Sr$_4$NbSnTi$_2$O$_{12}$ (I4/mmm, No. 139) / PBE (remark: doubtful: the cell and its end members may not have kept one structure) / mixing energy relative to Sr$_2$NbTiO$_6$ and Sr$_2$SnTiO$_6$ in the P4/mmm structure: 7.648 meV/atom